Simulation summary

Cs2PbCuF6 [#139] by r2SCAN+U → number of electrons in occupied 3d states per Cu atom 9.1, mean energy of the filled copper 3d states measured from the valence band edge -3.42 eV, number of electrons in occupied 2p states per F atom 5.7, mean energy of the filled fluorine 2p states measured from the valence band edge -3.08 eV
NaUF5·H2O [#14] by r2SCAN+U → number of electrons in occupied 6d states per U atom 1.1, mean energy of the filled uranium 6d states measured from the valence band edge -5.49 eV, number of electrons in occupied 5f states per U atom 2.5, mean energy of the filled uranium 5f states measured from the valence band edge -0.93 eV, number of electrons in occupied 2p states per O atom 5.0, mean energy of the filled oxygen 2p states measured from the valence band edge -4.49 eV
La2ZnTi3O10 [#119] by HSE06 → computed bandgap 3.67 eV
Hf4CoCu3 [#25] by r2SCAN → ⟨V_Bader⟩(Hf) 15.2 Å3, ⟨V_Bader⟩(Co) 18.1 Å3, ⟨V_Bader⟩(Cu) 18.0 Å3
Sc3Au2Al4 [#12] by r2SCAN → E_f -0.68 eV per atom
Mg8Zn2Ga [#12] by r2SCAN → N_3d(EF) of Zn in states/(eV·Zn atom) 0.004, N_4s(EF) of Ga in states/(eV·Ga atom) 0.053, N_4p(EF) of Ga in states/(eV·Ga atom) 0.52
Sr3Sc2O6 [#139] by r2SCAN → modulus of rigidity 54.6 GPa, Young's modulus E 141 GPa, ν 0.29, theoretical density 4.51 g/cc, incompressibility K 112 GPa, elastic anisotropy index Aᵁ 0.65
Ag2VF6 [P42/mnm] by r2SCAN+U → band gap pressure coefficient -43.9 meV/GPa, computed slope of Eg versus the natural logarithm of volume 2.34 eV, computed direct band gap deformation potential ∂Eg,dir/∂ln V 2.43 eV, d ln M/d ln V -0.17, incompressibility K 53.4 GPa
Rh12Si5 [#87] by r2SCAN → NN Rh–Si separation 2.38 Å
SrGeP2 [#122] by r2SCAN shifted to the HSE06 gap → n(0) 2.99, high-frequency relative permittivity 8.94, n at 589 nm 3.43, Δn (long-wavelength limit) 0.278, birefringence at 589 nm 0.262, direct absorption onset at α = 1 μm⁻¹ 2.34 eV
Mn(HSO4)2·H2O [P21/c] by r2SCAN+U+rVV10 shifted to the HSE06 gap → direct absorption onset at α = 1 μm⁻¹ 6.86 eV, computed E_onset − Eg 0.64 eV, direct absorption onset at α = 10 μm⁻¹ 8.46 eV, 589 nm absorption coefficient due to k-conserving transitions 0.00 per μm, ideal solar conversion efficiency of a 0.5 micron thick PV cell without phonon-assisted absorption 0.0 %
LaSc2Te4 [#63] by r2SCAN+rVV10 → modulus of rigidity 26.6 GPa, Young's modulus E 68.9 GPa, ν 0.30, theoretical density 5.86 g/cc, incompressibility K 56.0 GPa, elastic anisotropy index Aᵁ 0.66
Ba4MnTa3O12 [#229] by r2SCAN+U → mean atoms-in-molecules (AIM) charge on Ba 1.58 e, mean atoms-in-molecules (AIM) charge on Mn 1.54 e, mean atoms-in-molecules (AIM) charge on Ta 2.84 e, mean atoms-in-molecules (AIM) charge on O -1.36 e
NaMgCrF6 [#163] by HSE06 → computed smallest direct gap 6.05 eV
Rb2Cu3NpF12 [#5] by r2SCAN+U+rVV10 → number of electrons in occupied 5f states per Np atom 3.7, mean energy of the filled neptunium 5f states measured from the valence band edge -0.87 eV, number of electrons in occupied 2p states per F atom 5.6, mean energy of the filled fluorine 2p states measured from the valence band edge -4.28 eV
CsZnUTe3 [Cmcm] by r2SCAN+rVV10 → mean energy of the filled uranium 5f states measured from the valence band edge -0.32 eV, number of electrons in occupied 5s states per Te atom 1.7, mean energy of the filled tellurium 5s states measured from the valence band edge -11.72 eV, number of electrons in occupied 5p states per Te atom 4.7, mean energy of the filled tellurium 5p states measured from the valence band edge -3.07 eV